Calculated properties

- GaHfScGe3 (space group Amm2): r2SCAN meta-GGA states at the Fermi level 0.37 per eV per atom
- GaFeMo (space group P-62m): r2SCAN meta-GGA resistivity times mean free path along worst axis 33.1 ×10⁻¹⁶ Ω m²
- Ca2Bi (space group P4/nmm): r²SCAN+rVV10 resistivity times mean free path along worst axis 150 ×10⁻¹⁶ Ω m², spin polarisation of current 74 %
- Sr3AlN3 (space group P21/c): r2SCAN meta-GGA energy above hull 14 meV/atom, cohesive energy 4.34 eV/atom, density 4.63 g/cm³
- C7H7ClN2O3 (space group C2/c): r²SCAN+rVV10 shifted to the HSE06 gap refractive index at long wavelengths 1.80, electronic permittivity 3.22, refractive index at 589 nm 1.86, birefringence at long wavelengths 0.396, birefringence at 589 nm 0.450, Abbe number 14
- Rb2GaPu3O12 (space group C2/m): HSE06 hybrid DFT theoretical least direct gap 2.47 eV
- Sn2NbTa4 (space group R-3m): r2SCAN meta-GGA colour CIELAB (L*) 76, colour CIELAB (a*) 2, colour CIELAB (b*) 0.00, colour CIELAB (C*) 2
- Ca2GaSi3 (space group Imm2): r2SCAN meta-GGA mean Bader basin volume (Ca) 13.9 Å³, mean Bader basin volume (Ga) 23.1 Å³, mean Bader basin volume (Si) 24.4 Å³
- Hf3Co4Si4 (space group Immm): r2SCAN meta-GGA electrons per atom (filled shells, Hf 5d) 3.3, band centre from the Fermi level (filled shells, Hf 5d) -3.00 eV, electrons per atom (filled shells, Co 3d) 7.9, band centre from the Fermi level (filled shells, Co 3d) -2.03 eV, electrons per atom (filled shells, Si 3p) 3.0, band centre from the Fermi level (filled shells, Si 3p) -3.85 eV
- AlZnCuCa (space group R3m): r2SCAN meta-GGA elastic constant (C11) 158 GPa, elastic constant (C12) 42.1 GPa, elastic constant (C13) 19.9 GPa, elastic constant (C33) 79.8 GPa, elastic constant (C44) 20.6 GPa, elastic constant (C14) 4.2 GPa
- C12H14N2O2 (space group P-1): r²SCAN+rVV10 nearest neighbours (H–N) 1.01 Å, nearest neighbours (C–H) 1.08 Å, nearest neighbours (C–O) 1.25 Å, nearest neighbours (C–N) 1.34 Å, nearest neighbours (C–C) 1.36 Å
- Cs2PbCd2S4 (space group C2/m): r²SCAN+rVV10 formation energy -1.02 eV per atom